Simulation summary

Co [Fm-3m], in tension along [100], other stresses relaxed by GGA-PBEsol => magnetic moment (per 1-atom cell, at 12.5% tensile strain) 1.67 μB